Q: What does PBE give for LaCoSi (P4/nmm)?
A: The largest atomic moment is 0.41 μB, the magnetisation is 0.06 T, the size of the spin polarisation at Fermi level is 36 % and the lead of parallel spins over the best other order is 1 meV per magnetic atom.

Task: estimate the r2SCAN+U result for KUWO6 (P4/nmm).
Answer: volume 15.1 Å³ per atom

Q: What does r2SCAN+rVV10 give for NaTlBaO3 (C2/c)?
A: The shear modulus is 37 GPa and the Young's modulus is 96 GPa.

Q: What does PBE give for CaNi$_{2}$B$_{6}$ (Immm) (NM calculation)?
A: The density is 4.50 g/cm³, the cohesive energy is 5.71 eV/atom and the states at Fermi level is 0.30 per eV per atom.